First-principles data

CdBe4SSe4 in I-4m2 / PBEsol / εs: 8.9
In2TeS in Pmn21, -1% strain applied along the [001] axis / PBEsol (remark: doubtful: it relaxed to a cell whose proportions differ from the given one's by over 8%) / εs: 22.7
Mg6SSe2Te3 in Pm, (100) in-plane biaxial strain of +2.4% / r2SCAN / εs: 7.4
LiTlZrF6 in P312, (0001) in-plane biaxial strain of -1.5% / r2SCAN / εs: 9.1
LaSCl in Pnma / r2SCAN / εs: 20.6
BeZnCd2S4 in P-42m / r2SCAN / εs: 8.9
Sc4InN5 in I4/m / PBEsol / εs: 42.9
K2InGaH4 in Amm2 / PBEsol (remark: doubtful) / εs: 9.9